formula; symmetry; case; method; remark; result
a-SiO2 capped with 2.1 trimethylsiloxy and 2.1 OH groups per nm²; -; "surface Si atom (bonded to O and 2 C, and to O of the adsorbate; 1.7 Å below the adsorbate-free surface's top heavy atom) beside reacted acetylacetone (enol) (turned into C6H11O2 (with CH3 from the slab, on Si)), 0.69 nm⁻² coverage"; r2SCAN on r2SCAN+rVV10 geometries; "one small patch, and a learned potential made the glass; the surface is metastable, as it has a lower form; other products may be lower"; "ground-state QTAIM charge of Si 3.00 e; Q_Bader of Si (final state, incl. core-hole charge) 2.58 e"
Si0.5Ge0.5(100), with OH on each dimer's Si and H on its Ge, on alternate sides of the row; -; "surface Si atom (bonded to O and 2 Si, and to I of the adsorbate; 1.6 Å below the adsorbate-free surface's top heavy atom) beside reacted SiH2I2 (split into H2ISi (on Ge) and I (on Si)), coverage 0.82 per nm²"; r2SCAN on r2SCAN+rVV10 geometries; "one random arrangement of the alloy; other products may be lower"; "ground-state QTAIM charge of Si 1.19 e; Q_Bader of Si (final state, incl. core-hole charge) 0.19 e"
clean NiSi(010) (Pnma setting, b the shortest axis); -; "surface Si atom (bonded to 4 Ni and Si, and to O of the adsorbate; level with the adsorbate-free surface's top heavy atom) beside intact adsorbed Si(OEt)4, 0.44 nm⁻² coverage"; r2SCAN on r2SCAN+rVV10 geometries; "the thin slab distorts; the surface is metastable, as it has a lower form"; "ground-state QTAIM charge of Si 0.67 e; Q_Bader of Si (final state, incl. core-hole charge) -0.03 e"
Al3 Nb1; I4/mmm, #139; Si(Nb); r²SCAN; -; "Si Bader charge -2.42 e; magnetic moment on the Si atom 0 Bohr magnetons; relaxation volume ΔV_rel 4.8 Å3; minimum Si-Al distance 2.57 Å"
H/Si(100)-(2×1) (1 ML, one H per dimer atom); -; "surface Si atom (bonded to 2 Si, and to O and Cl of the adsorbate; 0.6 Å above the adsorbate-free surface's top heavy atom) beside intact adsorbed MoOCl4, 0.85 nm⁻² coverage"; r2SCAN on r2SCAN+rVV10 geometries; "partly dissociated, with a bond stretched by over 18%; at best metastable, as a reacted form is lower; a bond of the surface opens"; "ground-state QTAIM charge of Si 1.25 e; Q_Bader of Si (final state, incl. core-hole charge) 0.58 e"
Pt; Fm-3m, #225; silicon on a platinum site at a coherent twin boundary (CTB) on (111); r²SCAN; -; "Q_Bader(Si), site nearest the fault plane 1.41 e; d_min(Si–X) at the site nearest the fault plane, X = any neighboring atom 2.48 Å; QTAIM charge of Si at a site remote from the fault 1.07 e; Si nearest-neighbour distance far from the fault plane 2.712 Å; V_rel (far from the fault) -2.9 Å3"
4H-SiC; -; Ge(Si)-Ti(Si) associate, 4H, Q = 0, Si–C bonds of 1.89–1.90 Å (4 bonds) at one Si site and 1.88–1.89 Å (4 bonds) at the other; r²SCAN; -; "average net Bader charge of 4 silicon atoms at a distance of 4.1 Å from the defect centre 2.77 e; q_Bader(C) for one atom 4.4 Å from the defect center -2.76 e; q_Bader(Si) for one atom 4.6 Å from the defect center 2.77 e"
O4 Si1 Zr1; I41/amd, #141; F(O)-Vac(O) associate, defect charge of -1; r²SCAN; -; "q_Bader(Si) for one atom 1.4 Å from the defect center 1.12 e; q_Bader(Zr) for one atom 1.9 Å from the defect center 2.52 e; average net Bader charge of 4 oxygen atoms at a distance of 2.5 Å from the defect centre -1.48 e; average net Bader charge of 2 oxygen atoms at a distance of 3.1 Å from the defect centre -1.50 e; q_Bader(Zr) for one atom 3.1 Å from the defect center 2.37 e; q_Bader(Zr) for one atom 3.3 Å from the defect center 2.75 e"